bismuth copper selenide (BiCu2Se3) (Cc) | r2SCAN+rVV10 | formation energy: -0.2 eV/atom
barium strontium palladium silicide (BaSrPdSi) (R3m) | r2SCAN+rVV10 | formation energy: -0.6 eV/atom
potassium manganese molybdenum oxide (KMnMo2O8) (P-1) | r2SCAN+U | formation energy: -2.0 eV/atom
Y2MgVO6 (R-3) | r2SCAN+U | formation energy: -3.3 eV/atom